Simulation summary

crystal  symmetry  functional  magnetic-ion PDOS normalized to the total DOS at the poorer DMFT gap edge (0 when the gap is absent or determined by a wide band) [%]
BiNi2ScO6  Pmc21  r2SCAN+DMFT at 600 K  0.00